Calculated properties

defect spinel Ti<sub>3</sub>Zn<sub>2</sub>O<sub>8</sub>, Zn self-interstitial (Zn<sub>i</sub>) | r2SCAN with HSE06 band edges (remark: further charges may be stable) | (2+/+) charge transition level above the VBM: 3.73 eV | (2+/+) charge transition level below the CBM: 0.69 eV
RhSnS (P21/c), interstitial H | r2SCAN with HSE06 band edges | (+/0) charge transition level above the VBM: 0.52 eV | (+/0) charge transition level below the CBM: 0.03 eV
GaLaSrO<sub>4</sub> (I4mm), H at an interstitial site (H<sub>i</sub>) | HSE06 | (+/−) charge transition level above the VBM: 3.44 eV | (+/−) charge transition level below the CBM: 1.35 eV
C<sub>13</sub>H<sub>11</sub>ClCuN<sub>3</sub> (Cmc2<sub>1</sub>), vacancy on the Cu sublattice (VCu) | HSE06 | (0/−) charge transition level above the VBM: 0.92 eV | (0/−) charge transition level below the CBM: 1.55 eV
wurtzite AlN (P6<sub>3</sub>mc), O-for-N substitution neighboring a Si-for-Al substitution (ON–SiAl) | r2SCAN | (2+/0) charge transition level above the VBM: 3.27 eV | (0/−) charge transition level above the VBM: 4.93 eV
GaAl3As4 (P-43m), As on Al's site | HSE06 | (2+/+) charge transition level above the VBM: 0.74 eV | (2+/+) charge transition level below the CBM: 1.16 eV | (+/0) charge transition level above the VBM: 1.16 eV | (+/0) charge transition level below the CBM: 0.74 eV
Al<sub>2</sub>Ca<sub>2</sub>O<sub>5</sub> (Fmmm), H at an interstitial site (H<sub>i</sub>) | DD-RSH-CAM | (+/−) charge transition level above the VBM: 4.41 eV | (+/−) charge transition level below the CBM: 2.55 eV
ordered Hg<sub>0.5</sub>Zn<sub>0.5</sub>Te (P-4m2), vacancy on the Zn sublattice (VZn) | HSE06 (remark: further charges may be stable) | (0/2−) charge transition level above the VBM: 0.23 eV | (0/2−) charge transition level below the CBM: 0.74 eV
chalcopyrite CdGeAs<sub>2</sub>, C-for-As substitution (CAs) | r2SCAN+rVV10 with HSE06 band edges | (0/−) charge transition level above the VBM: 0.01 eV | (0/−) charge transition level below the CBM: 0.51 eV
SnSe<sub>2</sub>O<sub>6</sub> (P2<sub>1</sub>/c), Sb-for-Sn substitution (SbSn) | HSE06 | (+/−) charge transition level above the VBM: 3.29 eV | (+/−) charge transition level below the CBM: 1.66 eV
Al<sub>4</sub>CaS<sub>7</sub> (Pmn2<sub>1</sub>), Al on the S site (AlS), 4b site (0.24, 0.82, 0.35) | HSE06 (remark: further charges may be stable) | (3+/+) charge transition level above the VBM: 1.95 eV | (3+/+) charge transition level below the CBM: 2.57 eV | (+/−) charge transition level above the VBM: 2.78 eV | (+/−) charge transition level below the CBM: 1.74 eV | (−/3−) charge transition level above the VBM: 4.07 eV | (−/3−) charge transition level below the CBM: 0.45 eV
RbAlSiO4 (Pna21), Rb vacancy | r2SCAN with HSE06 band edges (remark: further charges may be stable) | (0/−) charge transition level above the VBM: 1.52 eV | (0/−) charge transition level below the CBM: 4.73 eV
ReNa<sub>3</sub>Rb<sub>2</sub>O<sub>6</sub> (C2/m), vacancy on the O sublattice (VO), Wyck. 4i, x/a = 0.3, y/b = 0, z/c = 0.67 | HSE06 (remark: further charges may be stable) | (2+/+) charge transition level above the VBM: 2.03 eV | (2+/+) charge transition level below the CBM: 1.51 eV
ZrTiO4 (P2/c), Zr vacancy | HSE06 | (0/−) charge transition level above the VBM: 1.53 eV | (0/−) charge transition level below the CBM: 3.21 eV
MgCaSrSbAs (Cmc2<sub>1</sub>), C-for-Sb substitution (CSb) | r2SCAN+rVV10 with HSE06 band edges (remark: further charges may be stable) | (2+/0) charge transition level above the VBM: 0.08 eV | (2+/0) charge transition level below the CBM: 1.48 eV | (0/−) charge transition level above the VBM: 0.76 eV | (0/−) charge transition level below the CBM: 0.80 eV
Na₂LuMoO₄(PO₄) (#73), substitutional Ho on the Na site | HSE06 (remark: 4f levels left out) | (2+/+) charge transition level above the VBM: 4.22 eV | (2+/+) charge transition level below the CBM: 1.50 eV | (+/0) charge transition level above the VBM: 4.78 eV | (+/0) charge transition level below the CBM: 0.93 eV
InCdPSe (R3m), Mg-for-In substitution (MgIn) | HSE06 | (0/−) charge transition level above the VBM: 0.05 eV | (0/−) charge transition level below the CBM: 1.31 eV
ZnGaInO<sub>4</sub> (P2/m), Li-for-Zn substitution neighboring F at an interstitial site (Li<sub>Zn</sub>–F<sub>i</sub>), long-range-ordered alloy | r2SCAN (remark: Li_Zn–F_i can rearrange into a lower defect) | (−/2−) charge transition level above the VBM: 0.73 eV
CuGaSeS (I212121), Mg on Ga's site | HSE06 | (0/−) charge transition level above the VBM: 0.06 eV | (0/−) charge transition level below the CBM: 1.68 eV
Rb<sub>4</sub>Th<sub>2</sub>P<sub>6</sub>Se<sub>18</sub> (P-1), N-for-Se substitution (NSe), Wyck. 2i, x/a = 0.11, y/b = 0.27, z/c = 0.83 | r2SCAN+rVV10 with HSE06 band edges | (0/−) charge transition level above the VBM: 0.68 eV | (0/−) charge transition level below the CBM: 1.66 eV
BeMgSe<sub>2</sub> (I-42d), Li-for-Mg substitution (LiMg) | DD-RSH-CAM (remark: further charges may be stable) | (+/0) charge transition level above the VBM: 0.64 eV | (+/0) charge transition level below the CBM: 3.64 eV | (0/−) charge transition level above the VBM: 0.77 eV | (0/−) charge transition level below the CBM: 3.51 eV
LiSbF<sub>6</sub> (R-3), O-for-F substitution (OF) | HSE06 | (+/0) charge transition level above the VBM: 2.00 eV | (+/0) charge transition level below the CBM: 5.76 eV | (0/−) charge transition level above the VBM: 5.12 eV | (0/−) charge transition level below the CBM: 2.64 eV
Sc<sub>2</sub>SrS<sub>4</sub> (Pnma), N-for-S substitution (NS), 4c position, (x, y, z) = (0.09, 0.25, 0.57) | HSE06 | (2+/+) charge transition level above the VBM: 0.40 eV | (2+/+) charge transition level below the CBM: 1.93 eV | (+/−) charge transition level above the VBM: 0.48 eV | (+/−) charge transition level below the CBM: 1.85 eV
MgCu<sub>2</sub>SiS<sub>4</sub> (I-42m), vacancy on the Cu sublattice (VCu) | r2SCAN with HSE06 band edges | (0/−) charge transition level above the VBM: 0.22 eV | (0/−) charge transition level below the CBM: 2.75 eV
W<sub>2</sub>Ag<sub>2</sub>O<sub>7</sub> (P-1), Nb-for-W substitution (NbW), Wyck. 2i, x/a = 0.23, y/b = 0.79, z/c = 0.05 | DD-RSH-CAM (remark: further charges may be stable) | (+/−) charge transition level above the VBM: 0.97 eV | (+/−) charge transition level below the CBM: 3.01 eV
CaTe<sub>2</sub>O<sub>5</sub> (P2<sub>1</sub>/c), Cl-for-O substitution (ClO), Wyckoff 4e, x = 0.48, y = 0.61, z = 0.09 | HSE06 | (+/0) charge transition level above the VBM: 2.66 eV | (+/0) charge transition level below the CBM: 2.06 eV | (0/−) charge transition level above the VBM: 3.01 eV | (0/−) charge transition level below the CBM: 1.71 eV
ordered Ga<sub>0.875</sub>Al<sub>0.125</sub>P (F-43m), vacancy on the Ga sublattice (VGa), site 4a: 0 0 0 | r2SCAN with HSE06 band edges (remark: further charges may be stable) | (−/2−) charge transition level above the VBM: 1.09 eV | (−/2−) charge transition level below the CBM: 1.18 eV | (2−/3−) charge transition level above the VBM: 1.34 eV | (2−/3−) charge transition level below the CBM: 0.93 eV
Li<sub>2</sub>B<sub>6</sub>O<sub>9</sub>F<sub>2</sub> (Cc), H at an interstitial site (H<sub>i</sub>) | HSE06 | (+/−) charge transition level above the VBM: 4.44 eV | (+/−) charge transition level below the CBM: 3.68 eV
tetragonal GeO<sub>2</sub>, Si-for-Ge substitution neighboring a vacancy on the O sublattice (SiGe–VO) | HSE06 | (2+/0) charge transition level above the VBM: 2.69 eV | (2+/0) charge transition level below the CBM: 1.05 eV
Sn<sub>2</sub>Zn<sub>2</sub>As<sub>3</sub>N (C2), Sn on the Zn site (SnZn) | HSE06 (remark: further charges may be stable) | (2+/+) charge transition level above the VBM: 0.27 eV | (2+/+) charge transition level below the CBM: 0.01 eV | (+/0) charge transition level above the VBM: 0.28 eV | (+/0) charge transition level below the CBM: 0.00 eV
AgCaP (P-62m), Ca self-interstitial (Ca<sub>i</sub>) | r2SCAN with HSE06 band edges (remark: further charges may be stable) | (2+/+) charge transition level above the VBM: 0.13 eV | (2+/+) charge transition level below the CBM: 0.02 eV | (+/0) charge transition level above the VBM: 0.15 eV | (+/0) charge transition level below the CBM: 0.01 eV
Cu2HgSiSe4 (Pmn21), N on Se's site, site 2a at 0 0.29 0.84 | r2SCAN with HSE06 band edges | (0/−) charge transition level above the VBM: 0.04 eV | (0/−) charge transition level below the CBM: 1.01 eV